an isolated pair of neutral Ca and Ni atoms, lowest electronic state found, relative to the separate atoms by scalar-relativistic PBE0 (remark: not checked against measurements) → interaction potential at an internuclear distance of 0.5 Å 1046.9 eV, interaction potential at an internuclear distance of 0.6 Å 544.9 eV, interaction potential at an internuclear distance of 0.7 Å 294.3 eV, interaction potential at an internuclear distance of 0.8 Å 168.5 eV, interaction potential at an internuclear distance of 0.9 Å 101.1 eV, interaction potential at an internuclear distance of 1 Å 61.79 eV